Simulation summary

* Si, H–Zn complex (H(i)–Zn(Si)), charge 0, spin 1/2, about C1 symmetry, nucleus: Si with 4 Si at 2.36 to 2.37 Å, 6.01 Å from the atom with the most spin: HSE06 (remark: probably depends on the cell's size; the isotropic part lacks core polarization) eigenvalue of A(²⁹Si) closest to zero -0.08 MHz, ²⁹Si principal hyperfine coupling constant (intermediate in magnitude) 0.70 MHz, largest-magnitude principal value of the ²⁹Si hyperfine tensor -13.8 MHz